Simulation summary

r2SCAN+U run on orthorhombic CuPdRh2O6 (No. 65) finished: reflectance (450 nm) = 35 %, reflectance (550 nm) = 30 %, reflectance (633 nm) = 31 %, reflectance (650 nm) = 30 %
DFT (r2SCAN) run on tetragonal Ti5PdPt2 (No. 115) finished: calculated band gap = 0.00 eV
DFT (r2SCAN) run on Zr2AlGe3 (Amm2) finished: mean interband ε2 from 800 to 2500 nm = 28
r2SCAN+rVV10 run on monoclinic NaTlLaCl5 (No. 15) finished: electrons per atom (filled shells, Cl 3p) = 5.5, band centre from the valence band top (filled shells, Cl 3p) = -1.39 eV
hybrid DFT (HSE06) run on rhombohedral Pm6WO12 (No. 148) (remark: 4f levels left out) finished: calculated least direct gap = 4.46 eV, calculated band gap with spin-orbit coupling = 4.28 eV, calculated least direct gap with spin-orbit coupling = 4.33 eV
DFT (r2SCAN) run on LaRh2AsP (P4/nmm) finished: colour CIELAB (L*) = 73, colour CIELAB (a*) = 1, colour CIELAB (b*) = 5, colour CIELAB (C*) = 5
DFT (r2SCAN) run on hexagonal AlTa4S8 (No. 194) finished: nearest neighbours (Al–S) = 2.42 Å, nearest neighbours (Ta–S) = 2.44 Å
DFT (r2SCAN) run on cubic Au7Zn (No. 225) finished: mean Bader charge (Au) = -0.10 e, mean Bader charge (Zn) = 0.67 e
r2SCAN+rVV10 run on monoclinic AuInSi2Te6 (No. 15) finished: bulk over shear modulus = 2.10, longitudinal sound speed = 2.50 km/s, transverse sound speed = 1.35 km/s, mean sound speed = 1.51 km/s, Debye temperature = 141 K, minimum lattice thermal conductivity = 0.29 W/(m K)
DFT (r2SCAN) run on monoclinic Sc6Si2PSe3 (No. 12) finished: interband ε2 (3 eV) = 9.6, interband ε2 (5 eV) = 8.1
DFT (r2SCAN) run on NiMn2S4 (Fd-3m) finished: interband ε2 (0.5 eV) = 40, interband ε2 (0.75 eV) = 31, interband ε2 (1 eV) = 21, interband ε2 (1.25 eV) = 15, interband ε2 (1.5 eV) = 11, interband ε2 (2 eV) = 7.8
DFT (r2SCAN) run on tetragonal CaRuAsF (No. 129) finished: states at the Fermi level per eV per atom of its element (Ca 3d) = 0.054, states at the Fermi level per eV per atom of its element (Ru 4d) = 0.69, states at the Fermi level per eV per atom of its element (As 4s) = 0.001, states at the Fermi level per eV per atom of its element (As 4p) = 0.12, states at the Fermi level per eV per atom of its element (F 2p) = 0.003
DFT (r2SCAN) run on tetragonal Sc2NiRu (No. 123) finished: bulk modulus = 133 GPa
DFT (r2SCAN) run on Na2Pd(NO3)4 (P21/c) finished: nearest neighbours (N–O) = 1.22 Å, nearest neighbours (Pd–O) = 2.01 Å, nearest neighbours (Na–O) = 2.37 Å
r2SCAN+rVV10 run on triclinic C15H16O2S2 (No. 2) finished: nearest neighbours (C–H) = 1.08 Å, nearest neighbours (C–C) = 1.36 Å, nearest neighbours (C–O) = 1.36 Å, nearest neighbours (C–S) = 1.75 Å
hybrid DFT (HSE06) run on rhombohedral CmH2At (No. 166) finished: calculated least direct gap = 2.91 eV, calculated band gap with spin-orbit coupling = 1.96 eV
r2SCAN+rVV10 run on K2CaCeTe4 (P2/m) finished: nearest neighbours (Ce–Te) = 3.06 Å, nearest neighbours (Ca–Te) = 3.18 Å, nearest neighbours (K–Te) = 3.45 Å
r2SCAN+rVV10 run on orthorhombic BaSn4Te5 (No. 71) finished: electron density of states mass = 0.67 m_e, effective density of conduction states at 300 K = 1.4e+19 per cm³, distance to the next conduction band = 0.08 eV, hole mass = 0.13 m_e, hole density of states mass = 0.22 m_e, effective density of valence states at 300 K = 2.6e+18 per cm³
hybrid DFT (HSE06) run on NaGaBr2 (P4/mmm) finished: calculated least direct gap = 1.83 eV, calculated band gap with spin-orbit coupling = 1.82 eV
DFT (r2SCAN) run on tetragonal BaMg2RuGa (No. 123) finished: mean interband ε2 from 800 to 2500 nm = 8.6
DFT (r2SCAN) run on orthorhombic Ni2Rh (No. 71) finished: states at the Fermi level = 0.75 per eV per atom
r2SCAN+rVV10 run on trigonal K3Ca2SnCl9 (No. 164) finished: energy above hull = 92 meV/atom, cohesive energy = 3.72 eV/atom, density = 2.24 g/cm³, formation energy with spin-orbit coupling = -2.218 eV/atom
hybrid DFT (HSE06) run on hexagonal TiNb3S6 (No. 182) finished: calculated least direct gap = 0.60 eV
r2SCAN+rVV10 shifted to the HSE06 gap run on RbSmTe2 (R-3m) finished: refractive index at 589 nm (across c) = 2.87, refractive index at 589 nm (along c) = 2.58